First-principles data

At the HSE06 level, N substituting for O (next to 1 As and 3 H) in NaH4AsO5 (P21/m) (10% N) (remark: doubtful) shows a calculated largest energy gap near the Fermi level of 2.452 eV.

According to PBEsol, LaPt$_{4}$Zn$_{2}$Al (R$\bar{3}$m) has a density of states within about 0.2 eV of the Fermi energy of 0.448 states/eV per atom, a Voigt–Reuss–Hill shear modulus of 36.70 GPa, a modulus of elasticity (Hill average) of 101.2 GPa, a C$_{11}$ of 221.8 GPa, a C$_{12}$ of 131.7 GPa and a C$_{13}$ of 96.00 GPa.

According to LDA, the neutral point defect O$_{i}$ in FeCo$_{3}$ (I4/mmm) (32-site supercell) (remark: doubtful) has a net μ$_{spin}$ per cell of 50.85 μB.

At the r²SCAN level, AgCu$_{2}$Sn$_{4}$ (R$\bar{3}$m) shows a lattice parameter a of 4.369 Å, a c-axis lattice parameter of 27.12 Å, a density ρ of 7.886 g/cm3, a ⟨d$_{NN}$⟩ of 2.711 Å and a minimum interatomic distance of 2.676 Å.

At the PET-OMAD-S+D3(BJ) (machine-learned potential) level, Li$_{2}$CdSiS$_{4}$ (I$\bar{4}$) shows a volume of 19.6 Å³/atom.

At the HSE06 level, La2CoNiN (P4/mmm) shows a density of states within about 0.4 eV of the Fermi energy of 0.404 states/eV per atom.

According to LDA, the Au$_{3}$Ag$_{7}$(100) surface (C2/m) (thickness t = 14.4 Å) has a work function φ of 4.60 eV.

According to PBEsol, the ZrAu(110) surface (P4/nmm) (thickness t = 12.4 Å) has an E$_{surf}$ of 1.59 J/m².